Calculated properties

Within PBEsol on HSE06 geometries, a pair made of a Ga vacancy and Ge incorporated on the Ga sublattice in Ga1 N1 (charge 0, spin 1, about C1 symmetry, nucleus: Ga with 4 N at 1.92 to 1.95 Å, 1.92 Å from the atom with the most spin, the lower in isotropic coupling's size of 2 such) is found to have a quadrupole coupling eQVzz/h of ⁶⁹Ga of 10.9 MHz and a net spin on the atom (in its Voronoi cell) of -0.002 electrons.